Al2AsGaP2 (Cm, #8), +3% biaxial strain in the (001) plane by HSE06@PBE => calculated bandgap 1.79 eV
ilmenite cadmium metastannate, at 3 GPa by DFT-PBEsol => calculated bandgap 1.20 eV [experimental value: CdSnO3 (ilmenite, R-3) at ambient pressure: band gap = 3.07 eV]
S3Se5Sn8 (C2/m, #12) by DFT-r2SCAN => mass per unit volume 5.714 g/cc, avg. NN distance r_NN 2.943 angstrom, a 14.53 angstrom, unit-cell parameter b 8.396 angstrom, length of lattice vector c 7.277 angstrom, lattice angle β of the conventional cell 109.4 degrees
S4WZr (C2/m, #12), at 3 GPa by GFN1-xTB (tight binding) (remark: doubtful: it relaxed to a cell whose proportions differ from the given one's by over 8%) => calculated minimum direct band gap 0.242 eV